Calculated properties

Calculations on Fe₅CoRh₂ (I4/mmm, No. 139) with LDA yield a calculated band gap of 0.00 eV.

With GGA-PBEsol, we obtain for Cs₂CeCl₆ (P3̄m1, No. 164) a calculated smallest direct gap of 1.730 eV.

Calculations on NbMnC (P-62m) (on the lattice of HfMnC) with rSCAN yield a calculated band gap of 0.00 eV.

With LDA, we obtain for Co2NiPt2 (R3m) (on the lattice of Co2NiAl2) a density of states within about 0.2 eV of the Fermi level of 1.897 states/eV per atom, a spin polarisation near the Fermi level of -53.75 % and a largest spin moment on one atom of 1.657 μB.

Calculations on Pd₃Sn₄ (R3̄m, No. 166) with PET-MAD-S 1.6 (machine-learned potential) yield an elastic constant C44 of 43.80 GPa, a Poisson's ratio (Hill average) of 0.359, a longitudinal speed of sound in a polycrystal of 3.863 km/s, a transverse speed of sound in a polycrystal of 1.810 km/s and an elastic Debye temperature of 219.2 K.

With MACE-MPA-0 (machine-learned potential), we obtain for AgCu₅P (P4/mmm, No. 123) (+2.4% (100) biaxial strain) a volume of 13.9 Å³ per atom.

With GGA-PBEsol, we obtain for FeCo₅Ga₄ (P4/mmm, No. 123) (+1.6% (100) biaxial strain) a density of states within about 0.2 eV of the Fermi level of 0.528 states/eV per atom, a spin polarisation near the Fermi level of 9.23 %, a largest spin moment on one atom of 2.772 μB and a mean in-plane stress, positive in tension of 3.568 GPa.

Calculations on a sheet of SnMgSSe (+1.5% biaxial strain in its plane) with HSE (remark: doubtful) yield an electron affinity of 4.17 eV.

Calculations on Ta₂SnS₄Se₂ (P3m1, No. 156) (-1.2% (0001) biaxial strain) with r2SCAN+D3(BJ) yield a calculated band gap of 0.00 eV.

Calculations on Cs₂Mg₂Zn₆As₃P₃ (Fmm2, No. 42) (ordered Fmm2 structure with 57% unlike-atom pairs) with r²SCAN yield a hole mass (harmonic mean over directions) of 0.362 m_e and an energy relative to the C2 order with 73% unlike pairs of -5.120 meV/atom.

Calculations on C₈H₆S₂ (P2₁/c, No. 14) (sheared by +1.2% between the [001] and [010] axes) with CAM-B3LYP yield a calculated smallest direct gap of 6.306 eV.

With MS-PBEl, we obtain for Ba₂Mo₂CO₅ (P4/mmm, No. 123) a formation energy of -1.85 eV per atom.

With GGA-PBEsol, we obtain for VPdCoNi (Pmmm) a density of states within about 0.2 eV of the Fermi level of 0.917 states/eV per atom, a mean Fermi velocity of 1.801 10⁵ m/s, a shear modulus (Hill average) of 123.5 GPa, a Young's modulus (Hill average) of 317.1 GPa, a Poisson's ratio (Hill average) of 0.283 and a longitudinal speed of sound in a polycrystal of 6.495 km/s.

Calculations on KCl₂ (C2/m, No. 12) with vdW-DF-cx yield a shear modulus (Hill average) of 5.66 GPa, a Young's modulus (Hill average) of 14.80 GPa, a Poisson's ratio (Hill average) of 0.307, a longitudinal speed of sound in a polycrystal of 3.261 km/s and a transverse speed of sound in a polycrystal of 1.720 km/s.

With AFQMC, we obtain for KBaBi (F4̄3m, No. 216) a cohesive energy of 2.639 eV/atom.

Calculations on Cu₅Al₂ (I4/mmm, No. 139) (at a pressure of 2.5 GPa) with MN12-L yield a reflectance at 589 nm of 69.83 %, a refractive index at 589 nm of 1.155, an extinction coefficient at 589 nm of 3.265, a refractive index at 193 nm of 1.227 and an extinction coefficient at 193 nm of 1.859.

Calculations on Pb3ZnSe2Te2 (Pmm2) with GGA-PBEsol yield a calculated smallest direct gap of 0.248 eV.

With HSE, we obtain for CuFeCl₃I (P1, No. 1) (remark: not the ground state) a mean electron effective mass of 1.74 electron masses.

Calculations on ScIn₃AlN₅ (R3m, No. 160) with HSE yield a volume of 14.2 Å³ per atom.

Calculations on CuSnZn₂O₄ (P2/m, No. 10) with MACE-MPA-0 (machine-learned potential) yield a bulk modulus of 118 GPa.

With r2SCAN+rVV10, we obtain for WCo (Pmma, No. 51) a density of states within about 0.4 eV of the Fermi level of 0.828 states/eV per atom.

Calculations on ZrTi₂SnTe₈ (P2, No. 3) with r2SCAN+D3(BJ) yield a density of 6.153 g/cm³, a mean distance to the nearest neighbour of 2.798 Å, a lattice constant a of 6.591 Å, a lattice constant b of 7.947 Å, a lattice constant c of 6.835 Å and a β of the conventional cell of 90.57 °.

With r²SCAN, we obtain for HgCd₂Te₃ (Imm2, No. 44) a volume of 35.4 Å³ per atom.

Calculations on EuNi (Cmcm) (on the lattice of EuPd) with PBEsol+SOC (remark: doubtful: the average over energy may be far from the value at the Fermi level itself, and can even change the other way) yield a density of states within about 0.2 eV of the Fermi level of 3.415 states/eV per atom.